- (001) facet of SnF4, reaction Sn(N2H4)* + N2H4(g) → Sn(N2H4)2* at a top Sn atom (originally bonded to 6 F), 1.65 nm² cell: ωB97M-V//r2SCAN+rVV10 (remark: not checked against measurements) ΔE_uptake of the ligand -1.20 eV